DFT results

tetragonal Ti3Hf2CN4 (I4mm) by rSCAN (remark: doubtful: it includes the strain energy of another functional's geometry) => formation energy -1.81 eV per atom
hexagonal GaAuZr4N2 (P-6m2) by PBEsol => formation energy -1.24 eV per atom
Ru6Cu2IrCo6 (Cm) by GAM (remark: not the ground state; doubtful: it includes the strain energy of another functional's geometry) => formation energy 0.28 eV per atom
cubic Al3Cu12Ge (Im-3m) by vdW-DF3-opt2 (remark: doubtful: it includes the strain energy of another functional's geometry) => formation energy -0.13 eV per atom
Ti3Pd7 (C2/m) by PBEsol => formation energy -0.65 eV per atom
cubic Al4RhPt3 (Im-3m) by MACE-MPA-0 (machine-learned potential) => formation energy -0.97 eV per atom
tetragonal SnAg2BeSe4 (I-42m) by PET-OMAD-S (machine-learned potential) => formation energy -0.31 eV per atom
GdNi4In (F-43m) by r²SCAN => formation energy -0.34 eV per atom
tetragonal Cr4Mo2NbZrC4 (I4mm) by r2SCAN+rVV10 => formation energy -0.17 eV per atom
rhombohedral AlIn2ScN4 (R3m) by r2SCAN+D3(BJ)-ATM => formation energy -0.83 eV per atom
SrGeN2 (I-42d) by PET-OMat-S (machine-learned potential) => formation energy -0.60 eV per atom
monoclinic HfBa2Se4 (P21/m) by HSE06 => formation energy -1.93 eV per atom
orthorhombic SnAg2SrS4 (I222) by LDA (remark: doubtful: it includes the strain energy of another functional's geometry) => formation energy -0.79 eV per atom
Ca4Bi4O8IBr3 (Cm) by r²SCAN => formation energy -2.14 eV per atom
tetragonal SnPd2Ti (I4/mmm) by rev-vdW-DF2 (remark: doubtful: it includes the strain energy of another functional's geometry) => formation energy -0.52 eV per atom
cubic Al2CuCo (Fm-3m) by r2SCAN+rVV10 => formation energy -0.33 eV per atom
BaZn2Si2 (I4/mmm) by LDA (remark: doubtful: it includes the strain energy of another functional's geometry) => formation energy -0.36 eV per atom
cubic GaFeMnV (F-43m) by PET-OMat-S (machine-learned potential) => formation energy -0.25 eV per atom
rhombohedral Sn2CuZnO6 (R3) by MS2 (remark: doubtful: it includes the strain energy of another functional's geometry) => formation energy -1.35 eV per atom
La3Ga4 (Immm) by PET-MAD-S 1.6 (machine-learned potential) => formation energy -0.74 eV per atom
monoclinic Mn8Co2PtFe (Pm) by HSE06 (remark: doubtful: the cell isn't fully relaxed) => formation energy -0.05 eV per atom
tetragonal CaSr2BaO4 (P4/mmm) by LDA => formation energy -2.95 eV per atom
tetragonal CrTi2 (I4/mmm) by PET-OMat-S (machine-learned potential) => formation energy 0.03 eV per atom
monoclinic Sn3GaAl2Ag2Ba2 (C2) by r²SCAN => formation energy -0.39 eV per atom
rhombohedral CdNi3O7 (R-3) by PBEsol => formation energy -0.83 eV per atom
Sc4Co2Cu (R-3m) by PET-OMat-S (machine-learned potential) => formation energy -0.25 eV per atom
KHI2 (I4/mcm) by AM05 => formation energy -0.81 eV per atom
orthorhombic LuYS3 (Cmcm) by AM05 (remark: doubtful: it includes the strain energy of another functional's geometry) => formation energy -2.10 eV per atom
orthorhombic GaRuMg (Amm2) by r2SCAN+SOC (remark: doubtful: it includes the strain energy of another functional's geometry) => formation energy -0.26 eV per atom
Pu4SbP3 (Pm-3m) by PET-OMat-S (machine-learned potential) => formation energy -1.02 eV per atom
orthorhombic ScPoBr (Pmmn) by r2SCAN+D3(BJ)-ATM => formation energy -1.57 eV per atom
monoclinic Pb3SnBa2Te6 (Cm) by PET-MAD-S 1.6 (machine-learned potential) => formation energy -0.99 eV per atom